r²SCAN+rVV10 predicts that a Hg$_{2}$AgBSe$_{4}$(211) slab (I-4) has a surface energy of 0.40 J/m².
r²SCAN+rVV10 predicts that Rh$_{3}$SrGe$_{2}$ (P6/mmm) has a compression modulus of 150 GPa.
r²SCAN+U predicts that Na2CoGeO4 (#7) has a G-modulus of 27 GPa and a Young's modulus of 73 GPa.
r2SCAN gives Au$_{3}$La (P6$_{3}$/mmc) a density ρ of 13.35 g/cm^3, an atomisation energy per atom of 4.29 eV/atom and a DOS at the Fermi level of 0.36 per eV per atom.